First-principles data

At the r2SCAN on HSE06 geometries level, Fe on Hf's site in HfSiO4 (space group I41/amd) (charge 0, spin 3, about C1 symmetry, nucleus: O with 1 Si at 1.63 Å, 1 Fe at 1.99 Å and 1 Hf at 2.23 Å, 1.99 Å from the atom with the most spin, mean of 2 alike) (remark: the ground state is unsure; the sign means little, as η is near 1) shows a quadrupolar coupling constant χ of oxygen-17 of 3.01 MHz.
At the r2SCAN on HSE06 geometries level, In on Hf's site next to Lu on Hf's site in monoclinic HfO2 (space group P21/c) (charge -1, spin 1/2, about C1 symmetry, nucleus: O with 1 Hf at 2.10 Å, 1 Lu at 2.23 Å and 1 In at 2.28 Å, with the most spin) (remark: this charge is never the stable one) shows a quadrupolar coupling constant χ of oxygen-17 of -12.6 MHz and a net unpaired spin inside the atomic Voronoi polyhedron of 0.717 electrons.
At the r2SCAN on HSE06 geometries level, substitutional Cd on the Ga site (CdGa) in beta-Ga<sub>2</sub>O<sub>3</sub> (space group C2/m) (charge 0, spin 1/2, on the Ga site with 6 O at a mean 2.00 Å, about C1 symmetry, nucleus: O with 2 Ga at 1.80 to 1.81 Å and 1 Cd at 2.11 Å, 3.19 Å from the atom with the most spin) shows a quadrupolar coupling constant χ of oxygen-17 of 6.44 MHz and a net unpaired spin inside the atomic Voronoi polyhedron of 0.040 electrons.
At the DD-PBE0 on HSE06 geometries level, the vacancy–La complex (VO–LaZr) in ZrSiO<sub>4</sub> (space group I4<sub>1</sub>/amd) (charge 0, spin 1/2, about Cs symmetry, nucleus: O with 1 Si at 1.63 Å and 2 Zr at 2.13 to 2.34 Å, 3.3 Å from the atom with the most spin, mean of 2 alike) (remark: this charge is never the stable one; the sign means little, as η is near 1) shows a quadrupolar coupling constant χ of oxygen-17 of -2.96 MHz.
At the r2SCAN on HSE06 geometries level, the Ti–Ga complex (TiMg–GaMg) in MgO (charge 0, spin 1/2, about C2v symmetry, nucleus: O with 5 Mg at 2.09 to 2.13 Å and 1 Ti at 2.34 Å, 2.34 Å from the atom with the most spin, mean of 2 alike) (remark: this charge is never the stable one) shows a quadrupolar coupling constant χ of oxygen-17 of -0.79 MHz and a net unpaired spin inside the atomic Voronoi polyhedron of 0.006 electrons.
At the r2SCAN on HSE06 geometries level, the Cu–Al complex (CuZn–AlZn) in ZnO (charge +1, spin 1/2, about Cs symmetry, nucleus: O with 4 Zn at 1.97 to 1.98 Å, 4.98 Å from the atom with the most spin) shows a quadrupolar coupling constant χ of oxygen-17 of -0.37 MHz and a net unpaired spin inside the atomic Voronoi polyhedron of 0.006 electrons.
According to DD-PBE0 on HSE06 geometries, substitutional W on the Sn site (WSn) in cassiterite (SnO<sub>2</sub>) (charge +1, spin 1/2, about D2h symmetry, nucleus: O with 3 Sn at 2.05 to 2.06 Å, 4.98 Å from the atom with the most spin, mean of 4 alike) (remark: sensitive to the k-mesh) has a quadrupolar coupling constant χ of oxygen-17 of 6.64 MHz and a net unpaired spin inside the atomic Voronoi polyhedron of 0.003 electrons.
According to r2SCAN on HSE06 geometries, substitutional Li on the Al site (LiAl) in alpha-Al<sub>2</sub>O<sub>3</sub> (charge -1, spin 1/2, about C1 symmetry, nucleus: O with 3 Al at 1.87 to 2.01 Å, with the most spin) has a quadrupolar coupling constant χ of oxygen-17 of -10.8 MHz and a net unpaired spin inside the atomic Voronoi polyhedron of 0.671 electrons.
At the r2SCAN on HSE06 geometries level, Sc on Zr's site next to a vacancy of O in monoclinic ZrO2 (space group P21/c) (charge 0, spin 1/2, on the O site with 3 Zr at a mean 2.09 Å, about C1 symmetry, nucleus: O with 3 Zr at 2.11 to 2.30 Å and 1 Sc at 2.22 Å, 4.44 Å from the atom with the most spin) shows a quadrupolar coupling constant χ of oxygen-17 of 0.92 MHz and a net unpaired spin inside the atomic Voronoi polyhedron of 0.052 electrons.
According to r2SCAN on HSE06 geometries, substitutional Rh on the Ti site (RhTi) in rutile (TiO<sub>2</sub>) (charge +1, spin 1, about Cs symmetry, nucleus: O with 2 Ti at 1.95 to 1.96 Å and 1 Rh at 1.99 Å, 1.99 Å from the atom with the most spin) has a quadrupolar coupling constant χ of oxygen-17 of -3.87 MHz and a net unpaired spin inside the atomic Voronoi polyhedron of 0.069 electrons.
According to r2SCAN on HSE06 geometries, an yttrium–oxygen divacancy (VY–VO) in cubic Y<sub>2</sub>O<sub>3</sub> (space group Ia-3) (charge -2, spin 1/2, on the Y site with 6 O at a mean 2.28 Å, about C1 symmetry, nucleus: O with 4 Y at 2.25 to 2.35 Å, 2.35 Å from the atom with the most spin) has a quadrupolar coupling constant χ of oxygen-17 of 0.56 MHz and a net unpaired spin inside the atomic Voronoi polyhedron of 0.043 electrons.
At the r2SCAN on HSE06 geometries level, the Zr–B complex (ZrSi–BSi) in alpha-quartz SiO<sub>2</sub> (charge 0, spin 1/2, about C1 symmetry, nucleus: O with 1 B at 1.48 Å and 1 Zr at 2.06 Å, with the most spin) shows a quadrupolar coupling constant χ of oxygen-17 of -9.23 MHz and a net unpaired spin inside the atomic Voronoi polyhedron of 0.579 electrons.
According to r2SCAN on HSE06 geometries, the Ti–La complex (TiHf–LaZr) in HfZrO<sub>4</sub> (space group Pc) (polar orthorhombic phase, Hf and Zr in alternate (001) planes, charge -2, spin 1/2, about C1 symmetry, nucleus: O with 1 Ti at 2.10 Å, 2 Zr at 2.13 to 2.26 Å and 1 Hf at 2.21 Å, 2.1 Å from the atom with the most spin) has a quadrupolar coupling constant χ of oxygen-17 of -1.27 MHz and a net unpaired spin inside the atomic Voronoi polyhedron of 0.014 electrons.
According to r2SCAN on HSE06 geometries, Y on La's site next to Y on La's site in hexagonal La2O3 (space group P-3m1) (charge +1, spin 1/2, about Cs symmetry, nucleus: O with 2 Y at 2.28 Å, 1 O at 2.36 Å and 2 La at 2.50 to 2.74 Å, 2.36 Å from the atom with the most spin) has a quadrupolar coupling constant χ of oxygen-17 of -6.58 MHz and a net unpaired spin inside the atomic Voronoi polyhedron of 0.380 electrons.